Relaxed structures from a DFT study of an O vacancy near the interface of Hf0.5Zr0.5O2/SiO2 on Si(001)

They can include metastable forms and reference structures, such as a clean host or a free molecule. Learned potentials proposed many of the starting structures, and made any amorphous part.

A periodic cell (H4Hf17O129Si122Zr16, charge -1, net moment 1 μB), relaxed in r2SCAN:
288
Lattice="10.8885 0 0 0 10.8885 0 1.0861 -0.355 38.0228" pbc="T T T"
O 3.017 8.259 0.003
O 8.315 8.117 0.179
Si 3.769 3.631 0.339
Si 9.452 9.279 0.267
Si 1.839 1.979 0.415
Si 2.001 7.044 0.411
Si 4.114 9.399 0.442
Si 7.208 6.97 0.5
Si 7.479 1.813 0.596
Si 9.194 3.567 0.63
Si 2.873 0.139 1.598
Si 0.236 8.166 1.555
Si 8.477 0.029 1.723
Si 5.591 2.764 1.661
Si 2.981 5.402 1.737
Si 0.176 2.791 1.846
Si 8.31 5.386 1.806
Si 5.639 8.189 1.756
Si 4.279 1.375 3.047
Si 9.776 6.809 3.014
Si 1.54 9.585 2.968
Si 6.89 4.11 3.14
Si 1.532 4.184 3.149
Si 4.329 6.781 3.114
Si 7.038 9.572 3.064
Si 9.816 1.311 3.167
Si 5.644 0.016 4.419
Si 8.348 2.718 4.401
Si 2.92 2.751 4.412
Si 2.909 8.206 4.352
Si 8.403 8.174 4.385
Si 0.262 -0.036 4.492
Si 0.187 5.523 4.486
Si 5.638 5.475 4.54
Si 1.6 1.38 5.81
Si 7.002 1.378 5.782
Si 4.252 4.093 5.823
Si 9.706 4.098 5.782
Si 7.052 6.844 5.815
Si 1.571 6.881 5.788
Si 4.277 9.534 5.77
Si 9.741 9.51 5.8
Si 8.369 0.011 7.117
Si 5.647 2.738 7.14
Si 11.089 2.74 7.136
Si 2.907 5.493 7.136
Si 5.655 8.195 7.146
Si 2.949 0.02 7.165
Si 8.381 5.457 7.174
Si 0.209 8.178 7.173
Si 4.317 1.387 8.524
Si 9.714 1.373 8.489
Si 1.555 4.131 8.491
Si 6.995 4.091 8.514
Si 4.29 6.819 8.506
Si 9.742 6.818 8.54
Si 1.57 9.541 8.516
Si 7.027 9.558 8.505
Si 11.056 -0.006 9.839
Si 2.953 2.796 9.829
Si 5.694 0.034 9.873
Si 8.346 2.718 9.861
Si 5.643 5.455 9.871
Si 11.094 5.455 9.89
Si 2.95 8.19 9.867
Si 8.366 8.189 9.878
Si 1.564 1.395 11.081
Si 9.683 4.094 11.207
Si 1.583 6.831 11.228
Si 6.989 6.826 11.229
Si 4.354 9.545 11.207
Si 7.026 1.369 11.296
Si 4.311 4.112 11.279
Si 9.703 9.548 11.274
Si 2.966 0.097 12.407
Si 11.062 2.667 12.442
Si 2.963 5.524 12.613
Si 8.337 5.471 12.582
Si 5.68 8.191 12.638
Si 11.107 8.186 12.586
Si 8.33 -0.028 12.705
Si 5.675 2.74 12.664
Si 1.53 4.051 13.725
Si 1.667 9.62 13.758
Si 4.278 1.321 13.938
Si 9.785 1.336 13.941
Si 9.73 6.825 13.941
Si 7.011 4.132 14.04
Si 4.253 6.929 14.057
Si 7.002 9.491 14.164
Si 2.626 2.526 15.076
Si 10.936 5.193 15.081
Si 0.559 0.196 15.18
Si 8.727 2.981 15.201
Si 3.278 8.784 15.23
Si 5.093 10.41 15.247
Si 5.848 5.778 15.325
Si 8.24 7.856 15.469
O 1.569 1.403 15.63
O 9.844 4.096 15.699
O 7.059 6.775 15.787
H 0.839 5.823 16.163
O 3.067 3.332 16.421
O 8.175 2.209 16.537
H 5.366 -0.045 16.649
O 11.205 10.265 16.588
O 5.107 5.426 16.738
O 2.493 8.663 16.703
O 8.913 8.115 16.958
Si 1.29 9.375 17.554
O 6.484 3.586 17.92
Si 7.861 2.742 18.032
Si 2.594 3.389 17.966
O 10.03 5.93 17.992
O 1.07 3.989 18.079
Si 5.308 4.673 18.143
Si 9.787 7.522 18.2
O 11.227 8.258 18.24
O 9.231 3.489 18.526
O 2.673 1.909 18.589
Si 10.507 4.515 18.646
O 3.825 4.22 18.653
O 1.975 10.267 18.72
O 7.445 1.534 18.996
O 5.923 5.606 19.32
Si 2.075 0.769 19.551
O 9.003 7.754 19.633
O 0.572 1.276 19.923
O 6.651 10.105 19.997
O 10.748 4.779 20.217
Si 7.529 0.571 20.278
O 9.125 0.268 20.445
Si 6.382 5.23 20.83
O 2.944 0.605 20.899
Si 10.382 1.04 21.078
O 7.837 4.589 21.086
Si 9.211 8.024 21.225
Hf 6.001 8.831 21.336
O 5.305 4.179 21.477
O 6.372 6.701 21.533
O 10.408 8.974 21.548
O 7.092 1.233 21.675
O 3.28 5.769 21.72
Zr 9.74 4.494 21.834
O 10.031 2.431 21.906
O 4.149 8.254 21.93
O 7.876 8.619 22.049
O 9.35 6.63 22.1
O 2.873 3.159 22.205
Si 3.915 4.376 22.247
O 1.555 7.682 22.197
O 11.011 0.294 22.376
Si 3.029 7.194 22.424
O 5.418 10.295 22.604
Hf 3.168 1.06 22.816
Zr 0.689 9.237 23.146
O 11.316 4.812 23.175
O 2.576 9.985 23.303
Zr 7.599 6.665 23.373
Hf 6.601 0.872 23.571
O 4.925 1.966 23.595
O 1.6 1.828 23.767
O 3.861 4.599 23.908
O 6.472 5.035 23.866
Hf 10.441 1.563 23.985
O 8.424 1.991 24.034
O 8.87 4.892 23.967
O 3.35 7.211 24.095
O 5.886 7.634 24.096
Hf 1.86 3.838 24.218
Zr 4.438 9.223 24.172
O 11.483 7.847 24.723
Zr 10.442 6.035 24.79
O 8.739 7.482 24.842
O 10.633 10.649 24.799
O 6.263 10.168 24.924
Hf 5.048 5.95 25.042
O 3.728 0.34 25.088
Zr 7.519 3.631 25.073
O 10.995 3.096 25.3
O 1.406 5.49 25.509
O 6.591 1.698 25.58
Zr 4.535 2.222 25.767
O 2.692 3.039 25.964
O 5.596 4.052 25.999
Hf 2.157 7.334 26.074
O 3.721 8.773 26.091
O 6.715 6.297 26.372
O 3.774 6.059 26.575
O 8.629 9.764 26.594
O 9.796 6.009 26.67
Zr 6.812 -0.233 26.816
Hf 8.309 7.605 26.849
Hf 10.533 10.453 26.846
O 1.462 0.802 26.928
O 1.271 9.135 26.934
O 8.008 3.762 26.976
Zr 3.038 10.494 26.967
O 9.939 1.485 27.116
Hf 0.929 2.74 27.206
O 4.75 0.878 27.406
O 6.524 8.805 27.635
Zr 6.5 4.936 27.954
O 1.884 6.878 28.108
O 9.962 7.936 28.115
O 7.304 1.145 28.251
O 10.398 3.937 28.271
O 2.24 3.772 28.401
Hf 8.886 2.52 28.465
O 4.893 3.687 28.53
Zr 3.362 5.48 28.569
O 8.03 6.188 28.617
Hf 9.961 5.875 28.832
O 5.214 6.421 28.929
O 10.613 10.347 28.943
O 2.778 9.709 28.958
Zr 0.83 8.525 29.061
Zr 5.611 1.885 29.26
O 0.91 1.879 29.443
O 7.297 3.476 29.478
Hf 5.777 8.344 29.47
O 5.414 10.477 29.734
O 3.725 1.502 29.957
O 11.072 6.942 30.212
Hf 2.355 2.967 30.285
O 9.255 1.887 30.361
O 2.893 5.11 30.462
O 7.383 8.208 30.466
Hf 3.607 10.366 30.603
Zr 10.89 0.498 30.675
O 9.55 4.683 30.812
O 4.417 8.478 30.985
O 0.919 9.371 30.986
O 5.844 2.509 31.33
Zr 7.919 3.253 31.494
O 1.974 0.871 31.703
O 1.047 3.684 31.739
Si 10.576 4.512 32.038
Si 7.714 8.418 32.032
O 3.506 3.376 32.156
O 7.076 4.969 32.154
Hf 11.168 7.872 32.234
O 9.176 7.862 32.295
O 9.885 0.116 32.393
O 2.397 7.223 32.354
O 7.467 9.968 32.4
Si 4.838 2.605 32.608
Zr 2.515 5.184 32.571
O 7.8 1.714 32.737
O 11.223 5.821 32.717
O 3.221 9.847 32.791
O 6.509 7.615 32.865
Si 8.409 0.254 33.028
O 4.274 1.125 33.001
Hf 4.063 7.966 33.047
Si 2.758 0.482 33.096
O 9.758 3.605 33.149
O 4.737 5.962 33.055
Si 6.384 5.96 33.191
O 5.465 3.335 33.933
O 11.197 8.733 34.02
O 1.927 0.765 34.424
O 2.435 5.234 34.532
O 8.269 0.065 34.65
O 7.196 5.839 34.6
Si 9.984 3.449 34.81
O 3.419 7.649 34.911
O 11.51 2.887 35.142
O 8.791 2.518 35.337
O 3.487 2.557 35.324
O 9.261 7.478 35.326
Si 5.108 2.782 35.445
O 9.647 4.924 35.365
Si 1.969 1.98 35.518
Si 10.752 8.163 35.456
O 6.206 1.568 35.584
Si 8.495 6.07 35.567
Si 2.447 6.495 35.552
Si 7.819 1.249 35.655
O 11.825 7.012 35.833
O 10.798 9.253 36.689
O 5.287 3.683 36.782
O 2.006 1.413 37.029
O 2.88 5.924 37.007
O 7.871 5.999 37.062
O 8.153 0.807 37.159
H 5.838 9.57 37.225
H 10.712 3.633 37.303

A periodic cell (H4Hf17O129Si122Zr16, charge -2), relaxed in r2SCAN:
288
Lattice="10.8885 0 0 0 10.8885 0 1.0861 -0.355 38.0228" pbc="T T T"
O 3.022 8.259 0.005
O 8.318 8.114 0.176
Si 3.768 3.628 0.347
Si 9.454 9.277 0.273
Si 1.844 1.98 0.421
Si 2.004 7.046 0.418
Si 7.209 6.971 0.508
Si 4.116 9.398 0.454
Si 7.48 1.813 0.606
Si 9.193 3.564 0.64
Si 2.874 0.141 1.604
Si 0.238 8.165 1.561
Si 8.48 0.027 1.727
Si 5.591 2.763 1.666
Si 2.982 5.401 1.741
Si 8.309 5.386 1.812
Si 5.643 8.187 1.765
Si 0.179 2.789 1.85
Si 9.777 6.808 3.02
Si 1.542 9.586 2.974
Si 4.281 1.375 3.052
Si 6.89 4.109 3.147
Si 4.329 6.779 3.12
Si 7.043 9.57 3.072
Si 9.817 1.309 3.173
Si 1.534 4.182 3.154
Si 5.647 0.014 4.421
Si 8.348 2.716 4.4
Si 2.921 2.75 4.413
Si 2.909 8.205 4.353
Si 8.406 8.171 4.389
Si 0.264 -0.037 4.497
Si 0.188 5.522 4.488
Si 5.638 5.474 4.545
Si 1.604 1.38 5.813
Si 7.005 1.377 5.785
Si 4.252 4.09 5.827
Si 9.706 4.095 5.784
Si 7.054 6.843 5.819
Si 1.573 6.88 5.789
Si 4.278 9.532 5.772
Si 9.743 9.508 5.805
Si 8.37 0.009 7.115
Si 5.65 2.736 7.138
Si 11.09 2.739 7.133
Si 2.908 5.492 7.135
Si 5.656 8.194 7.145
Si 2.952 0.018 7.164
Si 8.382 5.454 7.173
Si 0.211 8.175 7.174
Si 4.319 1.385 8.524
Si 9.714 1.372 8.487
Si 1.556 4.13 8.489
Si 6.997 4.088 8.513
Si 4.29 6.818 8.505
Si 9.743 6.816 8.54
Si 1.573 9.538 8.516
Si 7.029 9.556 8.504
Si 11.057 -0.008 9.833
Si 2.953 2.794 9.823
Si 5.696 0.031 9.87
Si 8.348 2.716 9.857
Si 5.644 5.452 9.866
Si 11.095 5.452 9.887
Si 2.953 8.188 9.863
Si 8.367 8.186 9.873
Si 1.565 1.393 11.075
Si 9.684 4.091 11.203
Si 1.585 6.829 11.223
Si 6.991 6.823 11.223
Si 4.357 9.541 11.205
Si 7.029 1.367 11.292
Si 4.312 4.109 11.274
Si 9.704 9.546 11.268
Si 2.967 0.095 12.397
Si 11.064 2.663 12.433
Si 2.965 5.521 12.606
Si 8.338 5.468 12.571
Si 5.682 8.187 12.63
Si 11.108 8.184 12.578
Si 8.332 -0.032 12.697
Si 5.675 2.738 12.655
Si 1.53 4.047 13.716
Si 1.668 9.618 13.75
Si 4.277 1.32 13.929
Si 9.787 1.333 13.934
Si 9.73 6.822 13.931
Si 7.012 4.13 14.031
Si 4.254 6.928 14.051
Si 7.005 9.486 14.156
Si 2.627 2.524 15.067
Si 10.935 5.19 15.069
Si 0.561 0.194 15.171
Si 8.728 2.979 15.19
Si 3.28 8.784 15.221
Si 5.093 10.407 15.233
Si 5.849 5.774 15.317
Si 8.242 7.851 15.46
O 1.569 1.401 15.623
O 9.844 4.094 15.692
O 7.06 6.771 15.782
H 0.837 5.82 16.152
O 3.068 3.326 16.416
O 8.174 2.209 16.528
H 5.368 -0.047 16.635
O 11.208 10.265 16.583
O 5.113 5.42 16.733
O 2.496 8.664 16.697
O 8.917 8.109 16.951
Si 1.294 9.375 17.549
O 6.481 3.576 17.92
Si 7.861 2.735 18.024
Si 2.594 3.382 17.96
O 10.038 5.926 17.988
O 1.07 3.981 18.076
Si 5.309 4.668 18.139
Si 9.79 7.518 18.194
O 11.229 8.259 18.234
O 9.229 3.486 18.518
O 2.676 1.904 18.587
O 3.823 4.217 18.646
Si 10.508 4.51 18.644
O 1.978 10.266 18.718
O 7.449 1.522 18.985
O 5.923 5.598 19.317
Si 2.082 0.766 19.555
O 9.006 7.747 19.626
O 0.579 1.272 19.926
O 6.657 10.094 19.986
O 10.745 4.772 20.214
Si 7.535 0.559 20.268
O 9.134 0.26 20.427
Si 6.383 5.222 20.828
O 2.952 0.604 20.902
Si 10.382 1.034 21.075
O 7.837 4.578 21.08
Si 9.213 8.016 21.22
Hf 6.002 8.824 21.332
O 5.305 4.174 21.477
O 6.375 6.692 21.531
O 10.413 8.964 21.538
O 7.106 1.222 21.666
O 3.282 5.761 21.728
Zr 9.739 4.488 21.836
O 10.029 2.426 21.898
O 4.146 8.247 21.911
O 7.88 8.612 22.041
O 9.349 6.623 22.095
O 2.874 3.156 22.209
O 1.556 7.674 22.196
Si 3.92 4.37 22.256
O 10.998 0.286 22.376
Si 3.032 7.191 22.423
O 5.435 10.28 22.595
Hf 3.175 1.058 22.828
Zr 0.689 9.232 23.143
O 11.313 4.808 23.173
O 2.573 9.98 23.293
Zr 7.597 6.663 23.375
Hf 6.611 0.865 23.566
O 4.947 1.965 23.573
O 1.593 1.825 23.764
O 3.866 4.589 23.917
O 6.467 5.034 23.87
Hf 10.439 1.56 23.985
O 8.424 1.992 24.029
O 8.866 4.89 23.966
O 3.352 7.211 24.093
O 5.887 7.632 24.089
Hf 1.86 3.833 24.219
Zr 4.436 9.23 24.175
O 11.48 7.848 24.721
Zr 10.441 6.033 24.788
O 8.739 7.483 24.839
O 10.634 10.649 24.8
O 6.264 10.167 24.922
Hf 5.048 5.954 25.049
O 3.732 0.341 25.061
Zr 7.507 3.626 25.075
O 10.989 3.099 25.297
O 1.405 5.494 25.503
O 6.589 1.7 25.574
Zr 4.519 2.219 25.747
O 2.676 3.05 25.972
O 5.593 4.062 26.019
Hf 2.153 7.34 26.077
O 3.724 8.769 26.094
O 6.711 6.31 26.373
O 3.767 6.064 26.578
O 8.624 9.77 26.595
O 9.799 6.016 26.669
Zr 6.789 -0.228 26.819
Hf 8.307 7.617 26.846
Hf 10.527 10.456 26.847
O 1.456 0.808 26.934
O 1.266 9.139 26.933
O 8.009 3.769 26.973
Zr 3.045 10.506 26.957
O 9.938 1.492 27.114
Hf 0.927 2.744 27.204
O 4.771 0.874 27.404
O 6.532 8.803 27.642
Zr 6.496 4.941 27.954
O 1.875 6.88 28.109
O 9.961 7.945 28.114
O 7.314 1.148 28.25
O 10.396 3.944 28.272
O 2.232 3.782 28.405
Hf 8.884 2.525 28.462
O 4.878 3.728 28.569
Zr 3.368 5.483 28.573
O 8.031 6.194 28.616
Hf 9.961 5.883 28.826
O 5.213 6.437 28.931
O 10.61 10.354 28.947
O 2.773 9.712 28.957
Zr 0.83 8.531 29.058
Zr 5.606 1.888 29.236
O 0.906 1.886 29.45
O 7.294 3.481 29.472
Hf 5.779 8.352 29.472
O 5.414 10.48 29.737
O 3.72 1.505 29.945
O 11.065 6.952 30.214
Hf 2.357 2.974 30.283
O 9.251 1.893 30.363
O 2.879 5.124 30.467
O 7.384 8.213 30.473
Hf 3.604 10.371 30.597
Zr 10.888 0.504 30.675
O 9.548 4.684 30.817
O 4.414 8.483 30.988
O 0.918 9.376 30.989
O 5.844 2.514 31.327
Zr 7.912 3.254 31.488
O 1.976 0.875 31.703
O 1.047 3.684 31.744
Si 10.575 4.513 32.041
Si 7.714 8.424 32.038
O 3.509 3.383 32.153
O 7.078 4.974 32.157
Hf 11.167 7.876 32.232
O 9.175 7.867 32.303
O 9.884 0.124 32.396
O 2.394 7.229 32.359
O 7.467 9.974 32.407
Si 4.841 2.611 32.605
Zr 2.513 5.188 32.571
O 7.798 1.72 32.74
O 11.223 5.824 32.717
O 3.223 9.852 32.794
O 6.509 7.62 32.871
Si 8.409 0.262 33.032
O 4.274 1.133 33.002
Hf 4.062 7.971 33.046
Si 2.76 0.488 33.096
O 4.737 5.967 33.056
O 9.76 3.608 33.156
Si 6.385 5.965 33.194
O 5.463 3.34 33.934
O 11.195 8.736 34.022
O 1.928 0.771 34.424
O 2.438 5.238 34.535
O 7.195 5.843 34.605
O 8.27 0.072 34.654
Si 9.985 3.452 34.816
O 3.419 7.654 34.913
O 11.51 2.889 35.148
O 8.791 2.522 35.343
O 3.487 2.561 35.326
O 9.26 7.481 35.33
Si 5.108 2.786 35.447
O 9.646 4.927 35.371
Si 1.97 1.981 35.523
Si 10.752 8.165 35.458
O 6.206 1.571 35.583
Si 8.493 6.074 35.573
Si 2.448 6.499 35.554
Si 7.819 1.253 35.662
O 11.824 7.012 35.83
O 10.801 9.253 36.693
O 5.287 3.683 36.786
O 2.009 1.411 37.031
O 2.88 5.93 37.01
O 7.869 6.003 37.067
O 8.149 0.81 37.165
H 5.844 9.568 37.238
H 10.71 3.631 37.312

A periodic cell (H4Hf17O129Si122Zr16), relaxed in r2SCAN:
288
Lattice="10.8885 0 0 0 10.8885 0 1.0861 -0.355 38.0228" pbc="T T T"
O 3.008 8.252 0.002
O 8.31 8.114 0.185
Si 3.769 3.628 0.326
Si 9.448 9.274 0.257
Si 1.831 1.972 0.404
Si 1.992 7.033 0.399
Si 4.108 9.392 0.426
Si 7.204 6.963 0.49
Si 7.475 1.806 0.58
Si 9.194 3.564 0.615
Si 0.231 8.158 1.546
Si 2.869 0.13 1.588
Si 8.471 0.025 1.716
Si 5.588 2.756 1.652
Si 2.976 5.396 1.73
Si 5.633 8.183 1.744
Si 0.17 2.786 1.839
Si 8.309 5.379 1.798
Si 4.276 1.367 3.038
Si 9.773 6.803 3.006
Si 1.536 9.577 2.959
Si 6.888 4.103 3.131
Si 1.526 4.178 3.141
Si 4.325 6.774 3.104
Si 7.028 9.567 3.053
Si 9.811 1.305 3.159
Si 2.905 8.198 4.35
Si 5.635 0.01 4.415
Si 2.916 2.744 4.411
Si 8.345 2.711 4.403
Si 8.396 8.17 4.379
Si 0.184 5.516 4.482
Si 5.635 5.468 4.533
Si 0.257 10.845 4.486
Si 1.593 1.373 5.806
Si 6.993 1.371 5.779
Si 4.248 4.09 5.817
Si 9.704 4.093 5.781
Si 7.046 6.837 5.809
Si 1.566 6.874 5.785
Si 4.272 9.528 5.768
Si 9.735 9.507 5.795
Si 8.364 0.004 7.12
Si 5.641 2.734 7.142
Si 11.085 2.734 7.139
Si 2.903 5.487 7.139
Si 5.652 8.188 7.148
Si 2.943 0.015 7.167
Si 8.375 5.452 7.175
Si 11.09 8.175 7.174
Si 4.312 1.381 8.525
Si 9.71 1.367 8.492
Si 1.551 4.126 8.494
Si 6.99 4.087 8.515
Si 4.286 6.813 8.508
Si 9.737 6.814 8.541
Si 1.563 9.537 8.517
Si 7.021 9.553 8.508
Si 11.051 -0.011 9.847
Si 2.949 2.791 9.838
Si 5.689 0.031 9.878
Si 8.341 2.714 9.868
Si 5.639 5.45 9.879
Si 11.09 5.451 9.895
Si 2.944 8.186 9.872
Si 8.361 8.184 9.886
Si 1.558 1.391 11.087
Si 9.679 4.091 11.212
Si 1.577 6.827 11.233
Si 6.984 6.823 11.237
Si 4.349 9.544 11.211
Si 7.021 1.365 11.302
Si 4.308 4.109 11.286
Si 9.699 9.543 11.281
Si 2.962 0.094 12.417
Si 11.058 2.665 12.452
Si 2.959 5.521 12.621
Si 8.333 5.468 12.594
Si 5.676 8.19 12.646
Si 11.104 8.182 12.596
Si 8.325 -0.03 12.714
Si 5.672 2.736 12.675
Si 1.526 4.049 13.732
Si 1.663 9.617 13.766
Si 4.276 1.317 13.948
Si 9.781 1.333 13.949
Si 9.728 6.823 13.95
Si 7.007 4.128 14.052
Si 4.249 6.927 14.063
Si 6.997 9.49 14.173
Si 2.624 2.525 15.085
Si 10.935 5.193 15.092
Si 0.556 0.194 15.188
Si 8.725 2.977 15.214
Si 3.275 8.781 15.24
Si 5.844 5.777 15.333
Si 5.09 10.408 15.261
Si 8.237 7.856 15.478
O 1.566 1.402 15.634
O 9.842 4.094 15.702
O 7.056 6.775 15.788
H 0.84 5.824 16.17
O 3.067 3.336 16.423
O 8.178 2.204 16.547
O 11.2 10.26 16.591
H 5.364 -0.047 16.662
O 5.097 5.431 16.741
O 2.488 8.658 16.707
O 8.909 8.118 16.963
Si 1.286 9.371 17.56
O 6.486 3.597 17.909
Si 7.859 2.748 18.038
Si 2.593 3.393 17.97
O 10.025 5.931 17.99
O 1.069 3.992 18.076
Si 5.307 4.677 18.146
Si 9.783 7.522 18.205
O 11.224 8.257 18.247
O 9.23 3.493 18.531
O 2.671 1.91 18.585
Si 10.507 4.519 18.647
O 3.825 4.221 18.657
O 1.974 10.268 18.719
O 7.432 1.549 19.008
O 5.925 5.611 19.318
Si 2.071 0.772 19.547
O 8.998 7.756 19.635
O 11.456 1.279 19.918
O 6.647 10.114 20.004
O 10.753 4.787 20.215
Si 7.523 0.581 20.285
O 9.119 0.277 20.45
Si 6.384 5.237 20.828
O 2.941 0.605 20.894
Si 10.381 1.046 21.076
O 7.839 4.598 21.087
Si 9.212 8.031 21.226
Hf 6.003 8.838 21.34
O 5.307 4.185 21.473
O 6.372 6.71 21.529
O 10.408 8.983 21.545
O 7.084 1.24 21.684
O 3.28 5.777 21.707
Zr 9.743 4.499 21.829
O 10.032 2.436 21.907
O 4.152 8.261 21.938
O 9.355 6.637 22.102
O 7.877 8.625 22.052
O 2.874 3.161 22.198
Si 3.913 4.383 22.235
O 1.557 7.69 22.194
O 11.017 0.3 22.372
Si 3.029 7.198 22.419
O 5.402 10.309 22.611
Hf 3.166 1.061 22.805
Zr 0.69 9.242 23.144
O 11.321 4.815 23.174
O 2.579 9.991 23.311
Zr 7.604 6.668 23.369
Hf 6.592 0.878 23.576
O 4.909 1.969 23.617
O 1.605 1.83 23.763
O 3.858 4.61 23.895
O 6.477 5.039 23.856
Hf 10.443 1.565 23.98
O 8.423 1.992 24.037
O 8.875 4.893 23.963
O 3.351 7.212 24.092
O 5.888 7.637 24.095
Hf 1.864 3.84 24.211
Zr 4.44 9.22 24.168
O 11.487 7.846 24.721
Zr 10.446 6.035 24.787
O 8.742 7.479 24.842
O 10.634 10.65 24.794
O 6.265 10.168 24.923
Hf 5.049 5.948 25.03
O 3.728 0.339 25.112
Zr 7.53 3.637 25.066
O 11.002 3.093 25.299
O 1.41 5.485 25.51
O 6.592 1.695 25.587
Zr 4.552 2.226 25.789
O 2.709 3.028 25.952
O 5.6 4.046 25.975
Hf 2.161 7.328 26.066
O 3.721 8.773 26.089
O 6.721 6.284 26.367
O 3.781 6.053 26.567
O 8.637 9.754 26.591
O 9.797 6 26.667
Zr 6.835 -0.244 26.811
Hf 8.314 7.591 26.847
Hf 10.54 10.45 26.841
O 1.47 0.795 26.92
O 1.277 9.129 26.931
O 8.008 3.754 26.974
Zr 3.035 10.479 26.972
O 9.943 1.478 27.114
Hf 0.931 2.733 27.203
O 4.726 0.884 27.408
O 6.524 8.8 27.628
Zr 6.504 4.93 27.949
O 1.893 6.874 28.105
O 9.964 7.924 28.116
O 7.298 1.136 28.248
O 10.401 3.927 28.268
O 2.248 3.761 28.392
Hf 8.887 2.512 28.463
O 4.908 3.648 28.488
Zr 3.358 5.474 28.559
O 8.03 6.178 28.615
Hf 9.962 5.864 28.833
O 5.215 6.403 28.924
O 10.616 10.339 28.935
O 2.782 9.704 28.957
Zr 0.829 8.516 29.059
Zr 5.616 1.876 29.273
O 0.913 1.869 29.435
O 7.298 3.467 29.478
Hf 5.777 8.332 29.465
O 5.415 10.468 29.727
O 3.731 1.496 29.967
O 11.079 6.929 30.208
Hf 2.355 2.957 30.283
O 9.258 1.879 30.357
O 2.907 5.093 30.454
O 7.382 8.196 30.46
Hf 3.612 10.359 30.604
Zr 10.891 0.489 30.671
O 9.549 4.677 30.807
O 4.42 8.469 30.98
O 0.916 9.362 30.981
O 5.843 2.505 31.331
Zr 7.922 3.246 31.494
O 1.971 0.863 31.7
O 1.047 3.682 31.73
Si 10.577 4.508 32.033
Si 7.713 8.408 32.026
O 3.501 3.365 32.158
O 7.076 4.959 32.151
Hf 11.167 7.864 32.23
O 2.399 7.216 32.347
O 9.175 7.852 32.29
O 9.885 0.106 32.386
O 7.466 9.959 32.391
Si 4.835 2.596 32.607
Zr 2.517 5.178 32.564
O 7.799 1.704 32.732
O 11.223 5.815 32.715
O 3.221 9.838 32.786
O 6.506 7.606 32.86
Si 8.408 0.244 33.02
O 4.273 1.115 33.001
Hf 4.064 7.957 33.043
Si 2.756 0.472 33.093
O 9.758 3.597 33.141
O 4.734 5.952 33.05
Si 6.382 5.952 33.187
O 5.463 3.327 33.93
O 11.199 8.725 34.016
O 1.927 0.756 34.422
O 2.43 5.223 34.526
O 8.266 0.054 34.642
O 7.193 5.832 34.597
Si 9.982 3.441 34.8
O 3.417 7.638 34.907
O 11.507 2.879 35.137
O 3.488 2.547 35.331
O 8.789 2.51 35.331
O 9.261 7.47 35.325
Si 5.108 2.773 35.439
O 9.646 4.915 35.358
Si 10.752 8.154 35.449
Si 1.966 1.974 35.51
Si 2.444 6.484 35.543
Si 7.818 1.24 35.643
O 6.205 1.561 35.585
Si 8.494 6.061 35.558
O 11.825 7.005 35.835
O 10.794 9.246 36.683
O 5.289 3.68 36.775
O 1.998 1.408 37.025
O 2.879 5.91 36.999
O 8.156 0.796 37.148
O 7.872 5.988 37.056
H 5.829 9.56 37.208
H 10.711 3.629 37.289
